Relaxed structures from a DFT study of IrO(EtCp) adsorbed on Ir(100)

They can include metastable forms and reference structures, such as a clean host or a free molecule. Learned potentials proposed many of the starting structures, and made any amorphous part.

A slab (C7H9Ir81O), relaxed in rev-vdW-DF2 with the first 48 atoms held:
98
Lattice="10.9144 0 0 0 10.9144 0 0 0 27.5" pbc="T T F"
Ir 0 0 6
Ir 2.729 0 6
Ir 5.457 0 6
Ir 8.186 0 6
Ir 0 2.729 6
Ir 2.729 2.729 6
Ir 5.457 2.729 6
Ir 8.186 2.729 6
Ir 0 5.457 6
Ir 2.729 5.457 6
Ir 5.457 5.457 6
Ir 8.186 5.457 6
Ir 0 8.186 6
Ir 2.729 8.186 6
Ir 5.457 8.186 6
Ir 8.186 8.186 6
Ir 1.364 1.364 7.929
Ir 4.093 1.364 7.929
Ir 6.822 1.364 7.929
Ir 9.55 1.364 7.929
Ir 1.364 4.093 7.929
Ir 4.093 4.093 7.929
Ir 6.822 4.093 7.929
Ir 9.55 4.093 7.929
Ir 1.364 6.822 7.929
Ir 4.093 6.822 7.929
Ir 6.822 6.822 7.929
Ir 9.55 6.822 7.929
Ir 1.364 9.55 7.929
Ir 4.093 9.55 7.929
Ir 6.822 9.55 7.929
Ir 9.55 9.55 7.929
Ir 0 0 9.859
Ir 2.729 0 9.859
Ir 5.457 0 9.859
Ir 8.186 0 9.859
Ir 0 2.729 9.859
Ir 2.729 2.729 9.859
Ir 5.457 2.729 9.859
Ir 8.186 2.729 9.859
Ir 0 5.457 9.859
Ir 2.729 5.457 9.859
Ir 5.457 5.457 9.859
Ir 8.186 5.457 9.859
Ir 0 8.186 9.859
Ir 2.729 8.186 9.859
Ir 5.457 8.186 9.859
Ir 8.186 8.186 9.859
Ir 1.366 1.369 11.802
Ir 4.098 1.359 11.814
Ir 6.822 1.37 11.819
Ir 9.548 1.352 11.812
Ir 1.366 4.091 11.811
Ir 4.096 4.104 11.818
Ir 9.557 4.09 11.808
Ir 1.365 6.814 11.799
Ir 4.103 6.812 11.827
Ir 6.817 6.819 11.843
Ir 9.545 6.813 11.823
Ir 6.819 9.544 11.836
Ir 1.365 9.558 11.802
Ir 4.102 9.553 11.82
Ir 9.539 9.554 11.82
Ir 6.823 4.11 11.859
Ir 0.019 0.004 13.629
Ir 2.713 0.004 13.63
Ir 0.006 2.729 13.635
Ir 2.723 2.729 13.636
Ir 5.437 2.711 13.625
Ir 8.209 2.718 13.622
Ir 0.014 5.448 13.634
Ir 2.704 5.453 13.633
Ir 0.025 8.179 13.626
Ir 2.701 8.183 13.625
Ir 5.366 0.026 13.719
Ir 8.28 0.022 13.722
Ir 8.214 5.469 13.712
Ir 5.36 8.19 13.677
Ir 8.286 8.18 13.672
Ir 5.409 5.47 13.8
O 6.822 10.634 15.125
C 6.502 4.865 15.7
Ir 6.802 8.696 15.656
H 6.426 3.779 15.806
C 7.81 5.553 15.811
C 5.443 5.785 15.999
H 8.628 4.977 16.265
H 4.47 5.45 16.362
C 7.518 6.857 16.537
C 6.081 6.99 16.637
H 9.521 7.382 17.028
H 5.56 7.412 17.509
C 8.556 7.285 17.556
H 8.153 9.444 17.606
H 8.684 6.46 18.284
C 8.238 8.582 18.299
H 7.304 8.512 18.876
H 9.046 8.838 19

A slab (C7H9Ir81O), relaxed in rev-vdW-DF2 with the first 48 atoms held:
98
Lattice="10.9144 0 0 0 10.9144 0 0 0 27.5" pbc="T T F"
Ir 0 0 6
Ir 2.729 0 6
Ir 5.457 0 6
Ir 8.186 0 6
Ir 0 2.729 6
Ir 2.729 2.729 6
Ir 5.457 2.729 6
Ir 8.186 2.729 6
Ir 0 5.457 6
Ir 2.729 5.457 6
Ir 5.457 5.457 6
Ir 8.186 5.457 6
Ir 0 8.186 6
Ir 2.729 8.186 6
Ir 5.457 8.186 6
Ir 8.186 8.186 6
Ir 1.364 1.364 7.929
Ir 4.093 1.364 7.929
Ir 6.822 1.364 7.929
Ir 9.55 1.364 7.929
Ir 1.364 4.093 7.929
Ir 4.093 4.093 7.929
Ir 6.822 4.093 7.929
Ir 9.55 4.093 7.929
Ir 1.364 6.822 7.929
Ir 4.093 6.822 7.929
Ir 6.822 6.822 7.929
Ir 9.55 6.822 7.929
Ir 1.364 9.55 7.929
Ir 4.093 9.55 7.929
Ir 6.822 9.55 7.929
Ir 9.55 9.55 7.929
Ir 0 0 9.859
Ir 2.729 0 9.859
Ir 5.457 0 9.859
Ir 8.186 0 9.859
Ir 0 2.729 9.859
Ir 2.729 2.729 9.859
Ir 5.457 2.729 9.859
Ir 8.186 2.729 9.859
Ir 0 5.457 9.859
Ir 2.729 5.457 9.859
Ir 5.457 5.457 9.859
Ir 8.186 5.457 9.859
Ir 0 8.186 9.859
Ir 2.729 8.186 9.859
Ir 5.457 8.186 9.859
Ir 8.186 8.186 9.859
Ir 1.365 1.366 11.819
Ir 4.104 1.356 11.834
Ir 6.822 1.37 11.843
Ir 9.541 1.359 11.83
Ir 1.365 4.095 11.813
Ir 4.081 4.098 11.801
Ir 6.821 4.099 11.807
Ir 9.562 4.098 11.8
Ir 1.365 6.825 11.812
Ir 4.091 6.833 11.809
Ir 6.82 6.828 11.805
Ir 9.554 6.832 11.806
Ir 1.364 9.554 11.816
Ir 4.105 9.558 11.835
Ir 6.82 9.554 11.82
Ir 9.537 9.558 11.834
Ir 0.007 0.003 13.636
Ir 2.719 0.003 13.638
Ir 0.006 2.739 13.638
Ir 2.722 2.739 13.639
Ir 5.441 2.785 13.628
Ir 8.203 2.784 13.627
Ir 0.001 5.462 13.635
Ir 2.728 5.462 13.635
Ir 5.452 5.464 13.624
Ir 8.193 5.463 13.62
Ir 0.009 8.18 13.64
Ir 2.719 8.179 13.641
Ir 5.448 8.147 13.665
Ir 8.197 8.143 13.658
Ir 5.381 0.025 13.786
Ir 8.255 0.029 13.782
O 6.813 0.465 15.14
Ir 6.857 9.425 15.595
H 7.944 6.807 16.422
H 10.086 8.515 16.55
H 9.774 0.117 16.595
H 5.277 7.188 16.664
C 7.465 7.694 16.834
C 6.049 7.893 16.965
C 8.154 8.857 17.35
C 9.639 9.024 17.424
H 0.298 10.514 17.492
C 10.115 10.473 17.482
C 5.839 9.187 17.557
H 4.876 9.643 17.773
C 7.133 9.771 17.783
H 7.31 10.777 18.159
H 9.995 8.47 18.312
H 9.75 0.078 18.381

A slab (C7H9Ir81O), relaxed in rev-vdW-DF2 with the first 48 atoms held:
98
Lattice="10.9144 0 0 0 10.9144 0 0 0 27.5" pbc="T T F"
Ir 0 0 6
Ir 2.729 0 6
Ir 5.457 0 6
Ir 8.186 0 6
Ir 0 2.729 6
Ir 2.729 2.729 6
Ir 5.457 2.729 6
Ir 8.186 2.729 6
Ir 0 5.457 6
Ir 2.729 5.457 6
Ir 5.457 5.457 6
Ir 8.186 5.457 6
Ir 0 8.186 6
Ir 2.729 8.186 6
Ir 5.457 8.186 6
Ir 8.186 8.186 6
Ir 1.364 1.364 7.929
Ir 4.093 1.364 7.929
Ir 6.822 1.364 7.929
Ir 9.55 1.364 7.929
Ir 1.364 4.093 7.929
Ir 4.093 4.093 7.929
Ir 6.822 4.093 7.929
Ir 9.55 4.093 7.929
Ir 1.364 6.822 7.929
Ir 4.093 6.822 7.929
Ir 6.822 6.822 7.929
Ir 9.55 6.822 7.929
Ir 1.364 9.55 7.929
Ir 4.093 9.55 7.929
Ir 6.822 9.55 7.929
Ir 9.55 9.55 7.929
Ir 0 0 9.859
Ir 2.729 0 9.859
Ir 5.457 0 9.859
Ir 8.186 0 9.859
Ir 0 2.729 9.859
Ir 2.729 2.729 9.859
Ir 5.457 2.729 9.859
Ir 8.186 2.729 9.859
Ir 0 5.457 9.859
Ir 2.729 5.457 9.859
Ir 5.457 5.457 9.859
Ir 8.186 5.457 9.859
Ir 0 8.186 9.859
Ir 2.729 8.186 9.859
Ir 5.457 8.186 9.859
Ir 8.186 8.186 9.859
Ir 1.363 1.364 11.819
Ir 4.089 1.364 11.817
Ir 6.818 1.364 11.811
Ir 9.549 1.364 11.813
Ir 1.37 4.102 11.83
Ir 4.085 4.106 11.835
Ir 6.812 4.089 11.806
Ir 9.545 4.081 11.8
Ir 1.359 6.822 11.842
Ir 4.09 6.822 11.821
Ir 6.815 6.822 11.805
Ir 9.543 6.822 11.807
Ir 1.371 9.541 11.832
Ir 4.084 9.537 11.836
Ir 6.811 9.553 11.807
Ir 9.545 9.562 11.8
Ir 2.725 0.009 13.637
Ir 5.465 0.009 13.64
Ir 8.181 0.001 13.635
Ir 10.903 0.006 13.639
Ir 2.725 2.721 13.637
Ir 5.465 2.719 13.64
Ir 8.181 2.727 13.635
Ir 10.904 2.723 13.639
Ir 10.858 5.439 13.627
Ir 8.18 5.451 13.621
Ir 8.179 8.192 13.623
Ir 10.858 8.203 13.628
Ir 5.501 5.447 13.662
Ir 5.499 8.196 13.666
Ir 2.702 5.383 13.78
Ir 2.702 8.262 13.784
O 2.249 6.824 15.132
Ir 4.21 6.811 15.58
H 6.774 5.72 16.523
H 6.411 8.402 16.7
H 1.735 4.83 16.894
C 5.882 6.219 16.895
C 5.69 7.641 16.99
H 4.518 4.503 17.405
C 4.688 5.576 17.381
C 4.377 7.873 17.529
H 3.923 8.846 17.701
C 3.755 6.594 17.779
H 1.72 7.183 17.866
C 1.764 5.017 17.977
C 2.36 6.39 18.287
H 0.734 4.957 18.354
H 2.338 4.207 18.451
H 2.377 6.559 19.379

A slab (C7H9Ir81O), relaxed in rev-vdW-DF2 with the first 48 atoms held:
98
Lattice="10.9144 0 0 0 10.9144 0 0 0 27.5" pbc="T T F"
Ir 0 0 6
Ir 2.729 0 6
Ir 5.457 0 6
Ir 8.186 0 6
Ir 0 2.729 6
Ir 2.729 2.729 6
Ir 5.457 2.729 6
Ir 8.186 2.729 6
Ir 0 5.457 6
Ir 2.729 5.457 6
Ir 5.457 5.457 6
Ir 8.186 5.457 6
Ir 0 8.186 6
Ir 2.729 8.186 6
Ir 5.457 8.186 6
Ir 8.186 8.186 6
Ir 1.364 1.364 7.929
Ir 4.093 1.364 7.929
Ir 6.822 1.364 7.929
Ir 9.55 1.364 7.929
Ir 1.364 4.093 7.929
Ir 4.093 4.093 7.929
Ir 6.822 4.093 7.929
Ir 9.55 4.093 7.929
Ir 1.364 6.822 7.929
Ir 4.093 6.822 7.929
Ir 6.822 6.822 7.929
Ir 9.55 6.822 7.929
Ir 1.364 9.55 7.929
Ir 4.093 9.55 7.929
Ir 6.822 9.55 7.929
Ir 9.55 9.55 7.929
Ir 0 0 9.859
Ir 2.729 0 9.859
Ir 5.457 0 9.859
Ir 8.186 0 9.859
Ir 0 2.729 9.859
Ir 2.729 2.729 9.859
Ir 5.457 2.729 9.859
Ir 8.186 2.729 9.859
Ir 0 5.457 9.859
Ir 2.729 5.457 9.859
Ir 5.457 5.457 9.859
Ir 8.186 5.457 9.859
Ir 0 8.186 9.859
Ir 2.729 8.186 9.859
Ir 5.457 8.186 9.859
Ir 8.186 8.186 9.859
Ir 1.365 1.369 11.808
Ir 4.1 1.355 11.826
Ir 6.822 1.368 11.822
Ir 9.544 1.356 11.825
Ir 1.365 4.09 11.814
Ir 4.091 4.093 11.823
Ir 6.822 4.096 11.832
Ir 9.552 4.094 11.823
Ir 1.365 6.816 11.807
Ir 4.098 6.817 11.826
Ir 6.822 6.822 11.82
Ir 9.544 6.817 11.826
Ir 6.82 9.548 11.824
Ir 1.365 9.557 11.804
Ir 4.102 9.556 11.824
Ir 9.541 9.556 11.821
Ir 0.018 0.001 13.636
Ir 2.71 0.001 13.637
Ir 0.003 2.729 13.64
Ir 2.725 2.73 13.641
Ir 5.452 2.729 13.636
Ir 8.192 2.729 13.636
Ir 0.014 5.451 13.64
Ir 2.716 5.453 13.641
Ir 0.023 8.185 13.63
Ir 2.706 8.182 13.633
Ir 5.383 0.012 13.714
Ir 8.262 0.011 13.711
Ir 5.466 5.469 13.698
Ir 8.18 5.47 13.704
Ir 5.397 8.178 13.656
Ir 8.243 8.179 13.654
O 6.827 10.508 15.145
C 6.074 5.675 15.732
C 7.591 5.668 15.751
Ir 6.822 8.66 15.801
H 10.047 6.975 16.109
H 8.033 4.748 16.177
H 5.613 4.772 16.172
C 5.704 6.897 16.521
C 7.982 6.865 16.581
H 4.666 7.111 16.78
C 9.402 7.097 16.999
H 9.444 9.273 16.969
C 6.825 7.282 17.34
H 9.679 6.27 17.683
C 9.683 8.445 17.659
H 10.748 8.532 17.915
H 6.807 7.769 18.319
H 9.103 8.586 18.584

A slab (C7H9Ir81O), relaxed in rev-vdW-DF2 with the first 48 atoms held:
98
Lattice="10.9144 0 0 0 10.9144 0 0 0 27.5" pbc="T T F"
Ir 0 0 6
Ir 2.729 0 6
Ir 5.457 0 6
Ir 8.186 0 6
Ir 0 2.729 6
Ir 2.729 2.729 6
Ir 5.457 2.729 6
Ir 8.186 2.729 6
Ir 0 5.457 6
Ir 2.729 5.457 6
Ir 5.457 5.457 6
Ir 8.186 5.457 6
Ir 0 8.186 6
Ir 2.729 8.186 6
Ir 5.457 8.186 6
Ir 8.186 8.186 6
Ir 1.364 1.364 7.929
Ir 4.093 1.364 7.929
Ir 6.822 1.364 7.929
Ir 9.55 1.364 7.929
Ir 1.364 4.093 7.929
Ir 4.093 4.093 7.929
Ir 6.822 4.093 7.929
Ir 9.55 4.093 7.929
Ir 1.364 6.822 7.929
Ir 4.093 6.822 7.929
Ir 6.822 6.822 7.929
Ir 9.55 6.822 7.929
Ir 1.364 9.55 7.929
Ir 4.093 9.55 7.929
Ir 6.822 9.55 7.929
Ir 9.55 9.55 7.929
Ir 0 0 9.859
Ir 2.729 0 9.859
Ir 5.457 0 9.859
Ir 8.186 0 9.859
Ir 0 2.729 9.859
Ir 2.729 2.729 9.859
Ir 5.457 2.729 9.859
Ir 8.186 2.729 9.859
Ir 0 5.457 9.859
Ir 2.729 5.457 9.859
Ir 5.457 5.457 9.859
Ir 8.186 5.457 9.859
Ir 0 8.186 9.859
Ir 2.729 8.186 9.859
Ir 5.457 8.186 9.859
Ir 8.186 8.186 9.859
Ir 1.375 1.357 11.832
Ir 4.093 1.37 11.843
Ir 6.811 1.358 11.832
Ir 9.551 1.366 11.819
Ir 1.353 4.097 11.8
Ir 4.093 4.099 11.807
Ir 6.833 4.098 11.8
Ir 9.55 4.094 11.812
Ir 1.361 6.832 11.807
Ir 4.093 6.827 11.805
Ir 6.824 6.832 11.807
Ir 9.55 6.825 11.811
Ir 1.376 9.558 11.835
Ir 4.092 9.554 11.82
Ir 6.808 9.559 11.835
Ir 9.55 9.555 11.816
Ir 8.194 0.005 13.636
Ir 10.905 0.002 13.638
Ir 8.192 2.739 13.638
Ir 10.908 2.739 13.639
Ir 2.712 2.785 13.628
Ir 5.474 2.784 13.628
Ir 2.723 5.463 13.622
Ir 5.463 5.464 13.622
Ir 8.187 5.461 13.634
Ir 10.913 5.462 13.635
Ir 8.195 8.178 13.64
Ir 10.906 8.179 13.639
Ir 2.717 8.144 13.662
Ir 5.462 8.145 13.661
Ir 2.656 0.025 13.784
Ir 5.535 0.027 13.788
O 4.095 0.468 15.136
Ir 4.1 9.425 15.595
H 7.685 8.354 16.194
H 2.758 6.989 16.539
H 5.458 7 16.576
C 3.384 7.802 16.901
C 4.821 7.81 16.924
C 7.746 8.498 17.29
H 6.86 10.475 17.329
C 2.924 9.053 17.448
H 8.753 8.878 17.509
C 5.273 9.061 17.492
H 1.888 9.364 17.551
H 7.64 7.511 17.765
C 6.686 9.481 17.775
C 4.086 9.817 17.793
H 4.079 10.839 18.168
H 6.777 9.62 18.868

A slab (C7H9Ir81O), relaxed in rev-vdW-DF2 with the first 48 atoms held:
98
Lattice="10.9144 0 0 0 10.9144 0 0 0 27.5" pbc="T T F"
Ir 0 0 6
Ir 2.729 0 6
Ir 5.457 0 6
Ir 8.186 0 6
Ir 0 2.729 6
Ir 2.729 2.729 6
Ir 5.457 2.729 6
Ir 8.186 2.729 6
Ir 0 5.457 6
Ir 2.729 5.457 6
Ir 5.457 5.457 6
Ir 8.186 5.457 6
Ir 0 8.186 6
Ir 2.729 8.186 6
Ir 5.457 8.186 6
Ir 8.186 8.186 6
Ir 1.364 1.364 7.929
Ir 4.093 1.364 7.929
Ir 6.822 1.364 7.929
Ir 9.55 1.364 7.929
Ir 1.364 4.093 7.929
Ir 4.093 4.093 7.929
Ir 6.822 4.093 7.929
Ir 9.55 4.093 7.929
Ir 1.364 6.822 7.929
Ir 4.093 6.822 7.929
Ir 6.822 6.822 7.929
Ir 9.55 6.822 7.929
Ir 1.364 9.55 7.929
Ir 4.093 9.55 7.929
Ir 6.822 9.55 7.929
Ir 9.55 9.55 7.929
Ir 0 0 9.859
Ir 2.729 0 9.859
Ir 5.457 0 9.859
Ir 8.186 0 9.859
Ir 0 2.729 9.859
Ir 2.729 2.729 9.859
Ir 5.457 2.729 9.859
Ir 8.186 2.729 9.859
Ir 0 5.457 9.859
Ir 2.729 5.457 9.859
Ir 5.457 5.457 9.859
Ir 8.186 5.457 9.859
Ir 0 8.186 9.859
Ir 2.729 8.186 9.859
Ir 5.457 8.186 9.859
Ir 8.186 8.186 9.859
Ir 1.388 1.365 11.835
Ir 6.812 1.364 11.804
Ir 9.539 1.364 11.812
Ir 1.37 4.088 11.832
Ir 4.077 4.087 11.829
Ir 6.815 4.096 11.805
Ir 9.543 4.094 11.817
Ir 1.362 6.822 11.805
Ir 4.089 6.823 11.814
Ir 6.821 6.822 11.801
Ir 9.544 6.822 11.802
Ir 6.815 9.547 11.805
Ir 9.542 9.548 11.816
Ir 1.369 9.555 11.831
Ir 4.077 9.555 11.827
Ir 4.075 1.365 11.851
Ir 10.899 0.009 13.643
Ir 8.164 2.734 13.624
Ir 10.902 2.718 13.645
Ir 2.724 5.474 13.637
Ir 5.461 5.465 13.623
Ir 8.185 5.461 13.632
Ir 10.903 5.477 13.632
Ir 2.723 8.173 13.64
Ir 5.458 8.178 13.626
Ir 8.186 8.182 13.632
Ir 10.905 8.167 13.633
Ir 8.165 10.91 13.624
Ir 5.48 2.786 13.684
Ir 5.483 10.857 13.681
Ir 2.698 10.892 13.836
Ir 2.691 2.77 13.86
Ir 4.426 1.365 15.46
C 0.328 0.622 15.643
C 0.326 2.125 15.648
C 1.747 0.191 15.812
C 1.732 2.599 15.892
H 10.474 0.117 16.244
H 10.451 2.614 16.238
H 3.752 4.718 16.166
C 2.5 1.379 16.316
H 1.226 4.644 16.265
H 1.919 10.144 16.309
C 1.831 3.855 16.747
O 5.239 1.342 16.998
C 3.22 4.391 17.076
H 2.781 1.349 17.386
H 3.849 3.642 17.579
H 1.311 3.61 17.696
H 3.136 5.263 17.741
